DFT results

a-InGaZnO4 cooled at a rate of 270 × 10¹² K/s, Ga atom (with a share of the trapped electrons; neighbours O at 1.86, 1.87 and 1.90 Å; nearest metal Ga at 2.37 Å; 4.18 Å from the defect) at interstitial H (charge -1; as a hydroxyl; nearest metals Ga at 2.3 Å, Ga at 2.6 Å, In at 2.9 Å, Ga at 2.9 Å and Zn at 3.0 Å); HSE06 on r2SCAN geometries (remark: such values missed their lab check; a learned potential made the glass; metals trap two of the electrons, and in HSE06 such forms are almost never as stable as charge +1; includes a lasting rearrangement of the glass; the sign means little, as η is near 1); gallium-71 quadrupolar coupling C_Q: -16.6 MHz; quadrupolar asymmetry parameter ηQ: 0.92
Ga2O3 in the amorphous phase, Ga atom (bonded to 5 O; 2.69 Å from the defect) at an O vacancy holding two H (charge +2; as one H on metal and a hydroxyl; the missing O was bonded to 3 Ga; nearest metals Ga at 1.8 Å, Ga at 1.8 Å, Ga at 2.6 Å, Ga at 3.1 Å and Ga at 3.5 Å); HSE06 on r2SCAN geometries (remark: such values missed their lab check; a learned potential made the glass); gallium-71 quadrupolar coupling C_Q: 24.4 MHz
amorphous In-Ga-Zn-O (In:Ga:Zn = 2:2:1), Ga atom (bonded to 5 O at 1.82 to 2.02 Å), defect-free, melt-quenched sample 5; LAK on r2SCAN geometries (remark: such values missed their lab check; a learned potential made the glass); gallium-71 quadrupolar coupling C_Q: -9.2 MHz
amorphous In-Ga-Zn-O (In:Ga:Zn = 1:1:4), Ga atom (with a share of the trapped electrons; neighbours O at 1.98, 2.04, 2.06 and 2.09 Å; nearest metal Zn at 2.57 Å; 1.59 Å from the defect) at an O vacancy (charge 0; the missing O was bonded to 1 In, 1 Ga and 2 Zn; nearest metals Ga at 1.6 Å, Zn at 1.7 Å, In at 2.4 Å, Zn at 2.6 Å and Zn at 3.3 Å); LAK on r2SCAN geometries (remark: such values missed their lab check; a learned potential made the glass); gallium-71 quadrupolar coupling C_Q: 23.7 MHz; quadrupolar asymmetry parameter ηQ: 0.42
amorphous In-Ga-Zn-O (In:Ga:Zn = 2:1:2), Ga atom (bonded to 5 O; 3.28 Å from the defect) at an O vacancy (charge +2; the missing O was bonded to 1 In and 2 Ga; nearest metals Ga at 2.6 Å, In at 2.7 Å, Ga at 2.8 Å, Zn at 3.3 Å and Ga at 3.3 Å); HSE06 on r2SCAN geometries (remark: such values missed their lab check; a learned potential made the glass); gallium-71 quadrupolar coupling C_Q: 15.1 MHz
amorphous In-Ga-Zn-O (In:Ga:Zn = 1:3:6), Ga atom (neighbours O at 1.83, 1.88 and 1.88 Å; H at 1.59 Å; nearest metal Zn at 3.05 Å; 1.59 Å from the defect) at an O vacancy holding one H (charge +1; as H on metal; the missing O was bonded to 2 Ga and 2 Zn; nearest metals Ga at 1.8 Å, Ga at 2.3 Å, Zn at 2.3 Å, Zn at 2.5 Å and Zn at 3.2 Å); HSE06 on r2SCAN geometries (remark: such values missed their lab check; a learned potential made the glass); gallium-71 quadrupolar coupling C_Q: -12.3 MHz; quadrupolar asymmetry parameter ηQ: 0.70
gallium zinc oxide (amorphous, 5 Ga per 1 Zn), Ga atom (bonded to 5 O; 2.08 Å from the defect) at an O vacancy holding one H (charge -1; as H on metal; the missing O was bonded to 2 Ga and 2 Zn; nearest metals Ga at 1.4 Å, Ga at 1.7 Å, Ga at 2.1 Å, Ga at 3.0 Å and Ga at 3.6 Å); r2SCAN (remark: such values missed their lab check; a learned potential made the glass; metals trap two of the electrons, and in HSE06 such forms are almost never as stable as charge +1); gallium-71 quadrupolar coupling C_Q: -19.1 MHz; quadrupolar asymmetry parameter ηQ: 0.62
amorphous In-Ga-Zn oxide (In:Ga:Zn = 1:3:2), Ga atom (bonded to 5 O; to 6 O without the defect; 2.15 Å from the defect) at an O vacancy (charge +2; the missing O was bonded to 2 In, 1 Ga and 1 Zn; nearest metals In at 2.1 Å, Ga at 2.2 Å, Zn at 2.5 Å, Zn at 3.6 Å and In at 3.6 Å); LAK on r2SCAN geometries (remark: such values missed their lab check; a learned potential made the glass); gallium-71 quadrupolar coupling C_Q: 26.0 MHz
amorphous Ga-Zn oxide (Ga:Zn = 1:1), Ga atom (bonded to 4 O; to 5 O without the defect; 3.71 Å from the defect) at an O vacancy (charge +2; the missing O was bonded to 1 Ga and 3 Zn; nearest metals Zn at 2.0 Å, Zn at 2.3 Å, Zn at 2.5 Å, Ga at 3.2 Å and Ga at 3.2 Å); HSE06 on r2SCAN geometries (remark: such values missed their lab check; a learned potential made the glass; includes a lasting rearrangement of the glass); gallium-71 quadrupolar coupling C_Q: -29.3 MHz
indium gallium oxide (amorphous, 1 In per 1 Ga), Ga atom (bonded to 6 O; to 5 O without the defect; 2.96 Å from the defect) at interstitial H (charge +1; as a hydroxyl; nearest metals In at 2.6 Å, Ga at 2.8 Å, In at 2.8 Å, Ga at 3.0 Å and Ga at 3.0 Å); HSE06 on r2SCAN geometries (remark: such values missed their lab check; a learned potential made the glass); gallium-71 quadrupolar coupling C_Q: -7.2 MHz
amorphous In-Ga-Zn oxide (In:Ga:Zn = 3:2:1), Ga atom (neighbours O at 1.81, 1.85, 1.90 and 1.90 Å; nearest metal In at 2.95 Å; 3.76 Å from the defect) at an O vacancy (charge +2; the missing O was bonded to 2 In and 2 Ga; nearest metals In at 2.2 Å, Ga at 2.2 Å, Ga at 2.3 Å, In at 2.4 Å and In at 3.0 Å); r2SCAN (remark: such values missed their lab check; a learned potential made the glass; includes a lasting rearrangement of the glass); gallium-71 quadrupolar coupling C_Q: 19.1 MHz; quadrupolar asymmetry parameter ηQ: 0.29
amorphous In-Ga-Zn-O (In:Ga:Zn = 1:2:1), Ga atom (bonded to 5 O; 3.74 Å from the defect) at an O vacancy holding one H (charge +1; as H on metal; the missing O was bonded to 1 In, 2 Ga and 1 Zn; nearest metals Ga at 1.8 Å, In at 2.0 Å, Ga at 2.5 Å, Zn at 2.6 Å and Ga at 3.7 Å); r2SCAN (remark: such values missed their lab check; a learned potential made the glass); gallium-71 quadrupolar coupling C_Q: -13.5 MHz; quadrupolar asymmetry parameter ηQ: 0.69